First-principles data

We ran optB88-vdW on Hf2TiSe6 in R-3 (remark: doubtful: it includes the strain energy of another functional's geometry) and found that its formation energy is -1.4 eV/atom.

We ran rSCAN on ordered TiSb0.5P0.5 in P6_3/mmc and found that its formation energy is -1.0 eV/atom.